First-principles data

* brucite MgH2O2 in P-3m1, +3% biaxial strain in the (0001) plane: PBE+D3(BJ) strain normal to the (0001) plane -1.103 %
* 3R-silver indium oxide, +0.5% (0001) biaxial strain: PBEsol strain normal to the (0001) plane -0.283 %
* BaAlGeH in P3m1, #156, +1% (0001) biaxial strain: PBEsol strain normal to the (0001) plane -0.801 %
* YAlN2 in P3m1, +1% biaxial strain in the (0001) plane: PBEsol strain normal to the (0001) plane -1.143 %
* CaMg2Sb2 in P-3m1, -0.5% biaxial strain in the (0001) plane: PBEsol strain normal to the (0001) plane 0.334 %
* NaYSe$_2$ (sodium yttrium selenide) in R-3m, #166, -1.6% (0001) biaxial strain: PBEsol strain normal to the (0001) plane 1.258 %
* graphite (carbon) in P6$_3$/mmc, #194, +0.5% (0001) biaxial strain: rev-vdW-DF2 strain normal to the (0001) plane 0.070 %
* delta′-NbN in P63/mmc, -1% biaxial strain in the (0001) plane: PBEsol strain normal to the (0001) plane 0.560 %
* α-Zr in P63/mmc, +1% biaxial strain in the (0001) plane: PBEsol strain normal to the (0001) plane -0.865 %
* O3-NaRhO$_2$, -3% (0001) biaxial strain: PBEsol strain normal to the (0001) plane 2.953 %
* alpha-Ti in P63/mmc, -0.8% biaxial strain in the (0001) plane: PBEsol strain normal to the (0001) plane 0.731 %
* SrGaSnH (strontium gallium tin hydride) in P3m1, #156, +0.8% (0001) biaxial strain: PBEsol strain normal to the (0001) plane -0.561 %